Relaxed structures from a DFT study of interstitial Pt in GaAl7N8 (Cm)

They can include metastable forms and reference structures, such as a clean host or a free molecule. Learned potentials proposed many of the starting structures, and made any amorphous part.

A periodic cell (Al28Ga4N32Pt, charge -1, atomic moments summing to 0.6 μB), relaxed in r2SCAN with forces of up to 0.17 eV/Å left:
65
Lattice="-5.0094 -6.2314 -5.3961 5.0094 -6.2314 5.3961 -5.0098 -6.2314 5.3975" pbc="T T T"
Al -4.959 -7.794 -2.734
N -4.332 -9.298 -1.819
Al -2.455 -9.346 -1.81
N -4.394 -6.235 -1.842
Al -2.486 -6.224 -1.83
Al -2.49 -3.109 -1.813
Al -4.977 -12.466 0.018
N -6.896 -9.382 -0.032
N -1.892 -9.356 -0.002
Ga -4.977 -9.33 -0.025
Al -4.933 -6.235 -0.025
N -2.184 -6.155 0.017
N -1.902 -3.109 -0.007
Ga -0.415 -5.971 0.762
N 0.644 -10.971 0.884
Al -7.493 -10.913 0.878
N -4.378 -10.897 0.862
Al -2.499 -10.906 0.904
N -4.39 -7.769 0.929
Al -2.506 -7.804 0.91
Al -2.619 -4.579 0.931
N 0.632 -1.579 0.882
N 0.667 -4.43 1.04
N 0.808 -8.24 1.162
Al -5.025 -14.078 2.564
Al -5.005 -10.879 2.634
N -1.826 -14.055 2.659
N -6.913 -14.024 2.66
N -6.901 -10.896 2.68
N -1.826 -10.869 2.669
Al 0.056 -10.893 2.664
Al -4.968 -7.806 2.707
N -1.922 -7.811 2.719
Al -0.004 -7.781 2.728
N -1.888 -4.654 2.7
Al 0.036 -4.623 2.797
N -4.226 -12.443 3.051
N -4.391 -15.697 3.507
Al -2.386 -12.453 3.511
N -4.361 -6.258 3.545
Al -2.499 -15.565 3.587
N -4.406 -9.369 3.591
Al -2.507 -9.373 3.586
N 0.638 -9.368 3.578
Al -2.471 -6.227 3.589
N 0.629 -6.22 3.641
Al 2.511 -6.243 3.599
Pt -4.267 -13.482 4.768
Al -5.003 -15.699 5.389
N -1.81 -12.443 5.395
N -1.97 -9.357 5.38
Ga -0.038 -9.38 5.35
Al -5.007 -9.317 5.384
Ga -5.014 -6.266 5.369
N -1.873 -6.24 5.387
N 3.059 -6.233 5.396
N 0.621 -7.823 6.22
Al -2.389 -14.069 6.325
Al -2.489 -10.922 6.292
N 0.552 -10.93 6.315
Al -2.505 -7.791 6.264
Al 2.507 -7.79 6.292
N -1.832 -14.014 8.133
Al -0.021 -10.973 8.074
N -1.901 -10.927 8.103
